Computed values

Q: What does rev-vdW-DF2 give for adsorbed AlH(CH₃) on Me-amd-precovered (3.0 nm⁻²) Al/Ni-terminated NiAl(110) (1.64 nm² cell, Me-amd: N,N'-dimethylacetamidinate)?
A: The sum of net atomic Bader charges over the adsorbate is 0.75 e, the Δφ on adsorption is -0.04 eV and the highest harmonic wavenumber of the adsorbate is 3019 cm-1.

Task: estimate the rev-vdW-DF2 result for SiH₃N(CH₃)₂ adsorbed on a silicon-terminated Mo₃Si(110) slab precovered with 16.3 oxygen atoms per nm² (simulation cell of 1.35 nm² in the surface plane) (remark: the surface itself rearranges; the layer rearranges into a lower form than its reference; it may split as it lands; the search may have missed a lower arrangement of the layer; may include a further rebuilding of the surface).
Answer: sum of net atomic Bader charges over the adsorbate 0.11 e, Δφ on adsorption -1.64 eV and highest harmonic wavenumber of the adsorbate 3056 cm-1

Task: estimate the r²SCAN+rVV10 result for Ta(NMe2)5 adsorbed on Si(111), with one Cl on each top Si atom (molecular adsorption, coverage 0.87 nm⁻²) (remark: the gap nearly closes, so it's sensitive to the cell and method).
Answer: adsorbate charge state from Bader charge analysis (net charge, electron gain negative) 0.04 e and vacuum energy level shift on adsorption -0.34 eV

Q: What does rev-vdW-DF2 give for SiH₃CH₃ adsorbate on the Si-terminated (111) surface of CoSi₂ precovered with 3.4 C₂H₅C₅H₄ per nm² (simulation cell of 1.49 nm² in the surface plane) (remark: the layer has a lower arrangement that the search missed)?
A: The sum of net atomic Bader charges over the adsorbate is 0.00 e, the Δφ on adsorption is 0.02 eV and the highest harmonic wavenumber of the adsorbate is 3028 cm-1.

Task: estimate the rev-vdW-DF2 result for HCOO_ad on the iridium (111) facet already bearing Cp ligands at a surface density of 1.9 nm⁻² (simulation cell of 1.61 nm² in the surface plane) (remark: the layer has a lower arrangement that the search missed).
Answer: sum of net atomic Bader charges over the adsorbate -0.56 e, Δφ on adsorption -0.07 eV and highest harmonic wavenumber of the adsorbate 2929 cm-1

Task: estimate the rev-vdW-DF2 result for CO_ad on the Si-terminated (112) facet of tetragonal WSi₂ in the presence of 14.5 preadsorbed silicon atoms per nm² (simulation cell of 1.24 nm² in the surface plane) (remark: the surface itself rearranges; the search may have missed a lower arrangement of the layer).
Answer: sum of net atomic Bader charges over the adsorbate -2.63 e, Δφ on adsorption 0.07 eV and highest harmonic wavenumber of the adsorbate 874 cm-1

Task: estimate the r²SCAN+rVV10 result for CF₂ on a fluorinated rutile GeO₂(110) slab with 5.6 terminal and 5.6 bridging F per square nanometre (molecular adsorption, coverage 0.93 nm⁻²) (remark: at best metastable, as a reacted form is lower in r2SCAN+rVV10).
Answer: adsorbate charge state from Bader charge analysis (net charge, electron gain negative) 0.04 e and vacuum energy level shift on adsorption -0.23 eV

Q: What does rev-vdW-DF2 give for BH2 adsorbed on Mo(321) precovered with 10.8 F per nm² (1.11 nm² cell)?
A: The sum of net atomic Bader charges over the adsorbate is -0.63 e, the Δφ on adsorption is 0.35 eV and the highest harmonic wavenumber of the adsorbate is 2505 cm-1.

Q: What does r²SCAN+rVV10 give for RuCp2 adsorbed on fluorinated monoclinic ZrO2(001), with 7.5 bridging F per nm² (molecular adsorption, coverage 0.93 nm⁻²)?
A: The adsorbate charge state from Bader charge analysis (net charge, electron gain negative) is 0.08 e and the vacuum energy level shift on adsorption is -0.67 eV.

Task: estimate the rev-vdW-DF2 result for SiH2CH3 adsorbed on Ni/Si-terminated NiSi(111) precovered with 0.6 iPr-dad per nm² (1.54 nm² cell, iPr-dad: 1,4-diisopropyl-1,4-diazabutadiene).
Answer: sum of net atomic Bader charges over the adsorbate 0.03 e, Δφ on adsorption 0.00 eV and highest harmonic wavenumber of the adsorbate 3009 cm-1

Q: What does r²SCAN+rVV10 give for adsorbed CF₃COOH on a bare monoclinic HfO₂ (1̄11) surface (molecular adsorption, coverage 0.76 nm⁻²) (remark: at best metastable, as a reacted form is lower in r2SCAN+rVV10; a bond of the surface opens)?
A: The adsorbate charge state from Bader charge analysis (net charge, electron gain negative) is -0.17 e and the vacuum energy level shift on adsorption is 0.41 eV.

Task: estimate the rev-vdW-DF2 result for AlCl3 adsorbed on Al/Sc-terminated Al3Sc(111) precovered with 8.6 Cl per nm² (1.16 nm² cell) (remark: an adsorbed state may be short-lived).
Answer: sum of net atomic Bader charges over the adsorbate 0.01 e, Δφ on adsorption 0.14 eV and highest harmonic wavenumber of the adsorbate 593 cm-1

Q: What does r²SCAN+rVV10 give for PH₃ adsorbed on bare tetragonal SrTiO₃(001) with SrO termination (molecular adsorption, coverage 0.83 nm⁻²) (remark: the real surface's reconstruction is left out)?
A: The adsorbate charge state from Bader charge analysis (net charge, electron gain negative) is -0.04 e and the vacuum energy level shift on adsorption is 0.06 eV.

Q: What does rev-vdW-DF2 give for Co(CH2CHCH2)(CO)3 adsorbed on Co/Si-terminated CoSi(100) precovered with 20.5 Co per nm² (1.56 nm² cell) (remark: an adsorbed state may be short-lived; it may split as it lands)?
A: The sum of net atomic Bader charges over the adsorbate is -1.66 e, the Δφ on adsorption is 0.04 eV and the highest harmonic wavenumber of the adsorbate is 3096 cm-1.

Q: What does rev-vdW-DF2 give for HCO_ad on the rhodium (111) facet already bearing Cp ligands at a surface density of 1.9 nm⁻² (simulation cell of 1.57 nm² in the surface plane)?
A: The sum of net atomic Bader charges over the adsorbate is -0.48 e, the Δφ on adsorption is 0.05 eV and the highest harmonic wavenumber of the adsorbate is 2828 cm-1.

Q: What does rev-vdW-DF2 give for Ru(hfac)2(CO)2 adsorbed on Ru(0001) precovered with 23.9 B per nm² (1.59 nm² cell, hfac: hexafluoroacetylacetonate) (remark: the search may have missed a lower arrangement of the layer)?
A: The sum of net atomic Bader charges over the adsorbate is -1.40 e, the Δφ on adsorption is 0.62 eV and the highest harmonic wavenumber of the adsorbate is 3158 cm-1.